Simulation summary

Compound, Symmetry, System, Method, "H–Ga bond length at the defect (78-site supercell, single k-point) [angstrom]"
MgO, Fm-3m, "Ga on Mg's site next to interstitial H, charge -2, C3v symmetry", PBEsol at r2SCAN's lattice, 1.710